isolated neutral Al–Zn atom pair, lowest electronic state found, relative to the separate atoms / scalar-relativistic CCSD(T) (remark: not checked against measurements) / interaction energy (1.8 Å apart) 2.891 eV / interaction energy (2 Å apart) 1.113 eV / interaction energy (2.2 Å apart) 0.263 eV / interaction energy (2.4 Å apart) -0.099 eV
silanol-terminated SiO2 (α-cristobalite, (101) face) with 4.9 single ≡Si–OH sites per nm², surface O atom (bonded to Si, and to Mo of the adsorbate; 0.1 Å above the adsorbate-free surface's top heavy atom) beside the adsorbed product of the step O-MoOCl3* + H2O → O-MoOCl2(OH)* + HCl (earlier: MoOCl4 binds at O-H and loses Cl as HCl), coverage 0.61 per nm² / r²SCAN ΔSCF on r²SCAN+rVV10 geometries (remark: its lab check passed, but had no case like this; the product may have lower forms) / core-level O 1s binding energy (from the vacuum level of the adsorbate-free surface, calibrated to one measured line) 537.42 eV / core-level O 1s binding-energy shift (relative to the substrate's own line) -0.56 eV / initial-state part of the O 1s shift (relative to the substrate's own line) 0.42 eV / final-state (screening) part of the O 1s shift (relative to the substrate's own line) -0.98 eV
unsupported (-101) nanosheet comprising 8 cationic layers of m-HfO2 (P21/c), with 1 × (O replaced by 2 F) on each face per 35 Å² cell / PBEsol on r²SCAN+rVV10 geometries (remark: not checked against measurements) / surface energy (mean of both faces, relative to the crystal and free HF and H2O at 0 K) 0.28 J/m² / energy relative to the bulk monoclinic (P21/c) phase and free HF and H2O at 0 K 77.0 meV per cation / energy change from the bare film (per O replaced by 2 F, taking up HF and giving off H2O, negative if favorable) -2.622 eV / magnitude of the difference between its faces' vacuum levels 0.00 eV
3C-SiC in F-43m, In on Si's site / r2SCAN / unpaired electrons (charge 0) 1 / unpaired electrons (charge -1) 0.0
a-InZnO (In:Zn = 2:1), Zn atom (bonded to 4 O; 3.89 Å from the defect) at an O vacancy holding one H (charge +1; as H on metal; the missing O was bonded to 3 In and 1 Zn; nearest metals Zn at 1.8 Å, In at 2.1 Å, In at 2.3 Å, In at 2.6 Å and In at 3.4 Å) / r2SCAN (remark: not checked against measurements; a learned potential made the glass; without the cell's charged background, about 0.2 eV higher per unit of positive charge; with the core hole its sign may differ) / initial-state Zn 1s binding-energy shift (relative to its element's mean in the defect-free film) 0.31 eV / initial-state Zn 1s binding-energy shift (relative to the same atom without the defect) -0.02 eV
isolated neutral B–O atom pair, lowest electronic state found, relative to the separate atoms / scalar-relativistic CCSD(T) (remark: not checked against measurements) / interaction energy (0.05 Å apart) 8368.6 eV / interaction energy (0.07 Å apart) 5372.9 eV / interaction energy (0.1 Å apart) 3243.8 eV / interaction energy (0.125 Å apart) 2299.8 eV / interaction energy (0.15 Å apart) 1696.3 eV / interaction energy (0.2 Å apart) 995.4 eV
hydroxylated α-Al2O3(0001) with 15.3 bridging OH/nm², reaction O-H* + MoOCl4 → O-MoOCl3* + HCl (first ligand exchange), 1.37 nm² cell / RPBE//r²SCAN+rVV10 (remark: not checked against measurements) / adsorption energy before reaction (negative if bound) 0.53 eV / reaction energy (from the separated reactants to the separated products) 0.40 eV / reaction energy (from the separated reactants to the separated products, at the best site found) 0.53 eV / reaction energy (from the separated reactants to the adsorbed products, before desorption) 0.39 eV / desorption energy of the gaseous product 0.02 eV
amorphous In-Ga-Zn oxide (In:Ga:Zn = 3:1:1), O atom (bonded to 3 In and 1 Zn; 3.87 Å from the defect) at an O vacancy holding two H (charge +2; as one H on metal and a hydroxyl; the missing O was bonded to 1 In and 3 Zn; nearest metals In at 2.0 Å, Zn at 2.1 Å, Zn at 2.3 Å, Zn at 2.8 Å and Zn at 3.1 Å) / HSE06 on r²SCAN geometries (remark: such values missed their lab check; a learned potential made the glass) / quadrupole coupling C_Q of ¹⁷O -3.02 MHz
oxidation of the Ge–Si bond in the SiGe cluster model Ge(GeH3)(SiH3)(OH)-SiH3 by HO2⁻ in water, 3 further explicit waters, etchant at 1 mol/L, multistep oxidation / ωB97M-V/C-PCM//B3LYP-D4 (remark: this method missed its lab check) / Gibbs energy of the product complex relative to the separated reactants (25 °C) -450.5 kJ/mol
clean Ta-terminated θ-TaN(0001) surface with an adsorbed Au_4 cluster, lowest heaped or upright form / PBEsol / shortest Au-Au distance within the cluster 2.72 Å / shortest distance to a surface Ta atom 2.69 Å / net Bader charge on the cluster -1.97 e / net Hirshfeld spin moment on the cluster 0.0 μB / adhesion energy against the free cluster frozen in this shape (positive if bound) 11.61 eV
freestanding (001)-oriented Hf0.5Zr0.5O2 thin film 6 cation layers thick, cut from the ferroelectric orthorhombic Pca2_1 phase, polar axis c, Hf and Zr in alternate planes, 1×2 cell, with 2 × (OH⁻ added on the positive face and H⁺ added on the negative face), doped with 1 La for Hf and 1 interstitial H per 53 Å² cell, dopants in the outermost cation layer at the polarization's negative face / LDA on r²SCAN+rVV10 geometries (remark: the same calculation in r2SCAN+rVV10 missed its lab check; includes a lasting rearrangement of the host with the dopants in the middle) / segregation energy from the film's middle (negative if favorable) -1.929 eV per La
individual Cu ad-atom on Cu(100) whose topmost layer has one in four atoms replaced by Mn / PBEsol (remark: the same calculation in r2SCAN+rVV10 missed its lab check on metal adatoms; the added element's arrangement is assumed) / adsorption energy from the free atom (negative if bound) -3.415 eV
gas-phase dissociative ionization e⁻ + ZrF(NMe2)2 → Zr(NMe2)2 + F⁺ + 2 e⁻ / PBE0-D3(BJ)//ωB97X-D3(BJ) (remark: not checked against measurements; a ground state's spin is unsure) / thermochemical threshold energy at 0 K 24.26 eV
Fe on W's site in free-standing monolayer 2H-WSe2 / HSE06 (remark: such values missed their lab check) / transition level above valence band (0/-1) 1.25 eV / transition level below conduction band (0/-1) 0.83 eV / transition level relative to the vacuum level (0/-1) -4.23 eV / transition level above valence band (-1/-2) 2.14 eV / transition level below conduction band (-1/-2) -0.06 eV / transition level relative to the vacuum level (-1/-2) -3.34 eV
single Pb adatom on a free-standing pristine GaSe monolayer / HSE06+rVV10 on r²SCAN+rVV10 geometries (remark: not checked against measurements; the top is a crossing of two electronic states) / barrier to pass through the sheet from where it lands 1.68 eV
HfO4Zr in Cmmm, no. 65, zinc substituting for hafnium (ZnHf), with the pure elements as reservoirs / rev-vdW-DF2 with HSE06 band edges (remark: not checked against measurements) / formation energy with Fermi level in mid gap 6.84 eV / most stable charge with Fermi level in mid gap -2 e
gas-phase bond cleavage of CH2=NH giving HCNH + H, parent molecule: methanimine / CCSD(T)//ωB97X-D3(BJ) (remark: not checked against measurements) / bond dissociation energy at 0 K 4.07 eV
RuSi in Pm-3m, no. 221, F_i migration, under 1 bar each of HF and H2, as if the solution stayed dilute and no compound formed / RPBE + harmonic transition-state theory on rescaled r²SCAN geometries and vibrations (remark: not checked against measurements) / log10 of the permeability in atoms/(m s) (100 °C) -62.0 / log10 of the permeability in atoms/(m s) (400 °C) -26.4 / log10 of the permeability in atoms/(m s) (800 °C) -9.8
reactant complex of the gas-phase reaction Ru(C2H5)Cp(CO) + C6H5OH → RuH(OC6H5)(C2H5)Cp(CO), singlet; second reactant: a molecular model of a phenolic hydroxyl; surface modeled: an oxidised carbon mask, or a resist / PBE0-D3(BJ)//ωB97X-D3(BJ) (remark: not checked against measurements) / enthalpy at 298 K relative to the separated reactants -33.8 kJ/mol
monoclinic Ga2O3, pair made of carbon substituting for oxygen and an interstitial hydrogen atom (C_O–H_i), charge +1, at a 3-fold site of O, C1 symmetry, atom: the defect's H, with 1 O as neighbours / r2SCAN / on-site force constant (stiffest axis, with all other atoms held) 18.8 eV/Å² / on-site force constant (middle axis, with all other atoms held) 6.67 eV/Å² / on-site force constant (softest axis, with all other atoms held) 6.25 eV/Å² / harmonic zero-point energy with H less that with D 87 meV
amorphous InGaZnO4 of low density (5.53 g/cm³), O atom (bonded to 1 In and 3 Zn at 1.93 to 2.31 Å), defect-free, quenched sample 5 / r²SCAN with semicore states (remark: such values missed their lab check; a learned potential made the glass) / quadrupole coupling C_Q of ¹⁷O 2.66 MHz
the gas-phase dissociation SnF4(thf) → SnF4 + THF, thf: tetrahydrofuran / PBE0-D3(BJ)//ωB97X-D3(BJ) (remark: not checked against measurements) / bond dissociation energy at 0 K 0.99 eV
the Mo-terminated A15 Mo3Al(001) / 2.7 O atoms per nm² / AlMo2-terminated A15 Mo3Al(001) junction, listed from the bottom up, close-packed rows parallel / RPBE (remark: the same calculation in r2SCAN missed its lab check; an idealized interface) / work of separation (at the weakest cut) 3.53 J/m²
bare molybdenum(110), trimethylgallium adsorbed on a full inhibitor layer of aniline (bound by aniline → C6H6N* + ½ H2; 2.6 per nm²), less one molecule per cell,, 1.54 nm² cell / transition-state theory on optB88-vdW//r²SCAN+rVV10 (remark: not checked against measurements; with estimated vibrations) / Arrhenius activation energy of molecular desorption (250 °C) 1.64 eV / log10 of the rate constant of molecular desorption in s⁻¹ (150 °C) -1.2 / log10 of the rate constant of molecular desorption in s⁻¹ (250 °C) 2.6 / log10 of the rate constant of molecular desorption in s⁻¹ (350 °C) 5.1
hydrogenated a-Si containing 10 atomic percent hydrogen (represented by H12Si108), reaction Si-H + HF → Si-F + H2 of one molecule with one Si-H bond, mean over 3 typical bonds / PBE0-D3(BJ) on r²SCAN+rVV10 geometries (remark: barely checked against measurements; a learned potential made the glass; probably about 0.2 eV too low, to judge by coupled cluster on molecules) / activation barrier (from the molecule's lowest state beside the bond) 1.48 eV
anatase O2Ti, phosphorus substituting for titanium (PTi) / HSE06 + a hydrogenic model with r²SCAN's band mass (remark: the host's gap is unsure; this method missed its lab check) / transition level above valence band (+1/0) 3.68 eV / transition level below conduction band (+1/0) 0.00 eV
bare silicon (100) with p(2×2) dimer buckling, one impact of a neutral 50 eV Ar atom, incident at 75° from the normal, on a line that passes 0.90 Å from Si at the top and 1.96 Å from Si 0.7 Å below the top, slab at 0 K, depths below the host's highest atom, negative above it / r²SCAN molecular dynamics (remark: one trajectory, not a mean) / gain in potential energy (at 112.8 fs) 6.71 eV / gain in potential energy (at 153.3 fs) 8.21 eV
NiSi in Pnma, no. 62, interstitial magnesium atom (Mg_i) / optB86b-vdW on r²SCAN geometries (remark: not checked against measurements; it pushes an atom of Ni off its site) / solution energy (against bulk Mg) 2.80 eV
the gas-phase dissociation ZrF2(NMe2) → ZrF2 + NMe2 / B2GP-PLYP-D3(BJ)//ωB97X-D3(BJ) (remark: not checked against measurements; a ground state's spin is unsure) / bond dissociation energy at 0 K 4.25 eV
near-interface C dangling bond with three Si neighbours in SiO2 on the polar 4H-SiC surfaces, 0.8 Å into the 4H-SiC from interface 2, the C face, (000-1), of 4H-SiC against SiO2, total charge 0, reaction: C• + H2 → C-H + H / r²SCAN+rVV10 (remark: one path at one site in one model; the products have a lower arrangement; the same calculation in HSE06 missed its lab check) / reverse barrier 0.15 eV / reaction energy (final less initial state) -0.10 eV
NH2NH adsorbed on Ru(0001) precovered with 1.3 dmbd per nm², 1.59 nm² cell, dmbd: 2,3-dimethylbutadiene / RPBE//rev-vdW-DF2 (remark: the same calculation in rev-vdW-DF2 missed its lab check on clean surfaces; the clean surface's cell may differ in width) / change in adsorption energy from the clean surface (positive if weaker) 0.26 eV
gas-phase dissociative electron attachment e⁻ + SnH2(OMe) → SnH(OMe)⁻ + H / PBE0-D3(BJ)//ωB97X-D3(BJ) (remark: not checked against measurements) / thermochemical threshold energy at 0 K 0.53 eV